Formula  Case  Method  Remark  Al-F distance at the transition state (a bond that the reaction forms) [Å]  F-H distance at the transition state (a bond that the reaction forms) [Å]  O-H distance at the transition state (a bond that the reaction forms) [Å]  F···H distance in the TS, shorter of the two bonds that break [Å]  F-H bond length at the saddle point, longer of two broken bonds [Å]  Oxygen–aluminum separation in the transition state for the bond that breaks [Å]
AlN(101̄0) with all top-layer Al and N atoms singly terminated by OH and H, respectively  etch step *Al + *OH + HF(g) + HF(g) → *Al-F + HF(g) + H2O(g) (HF turning OH into H2O, with a second HF as the proton's relay), 0.93 nm² surface cell  r2SCAN+rVV10  the surface is metastable, as it has a lower form  2.58  1.17  1.04  1.10  1.40  1.83